DFT results

We ran DD-PBE0 on HSE06 geometries on Se on a lattice site (Se_Si) in c-Si (charge +1, spin 1/2, about Td symmetry, nucleus: Si with 4 Si at 2.36 Å, 4.5 Å from the atom with the most spin, mean of 6 alike) (remark: the isotropic part lacks core polarization) and found that its ²⁹Si isotropic hyperfine coupling constant is -4.80 MHz and its anisotropic ²⁹Si hyperfine constant b (A∥ = a + 2b) is 0.07 MHz.